Calculated properties

## InP, Se$_{\mathrm{P}}$-P$_{\mathrm{In}}$, charge +1, C3v symmetry
HSE06 at r2SCAN's lattice results
mean P–P distance (defect P to 3 neighbours, 64-site cell, 1 k-point): 2.265 angstrom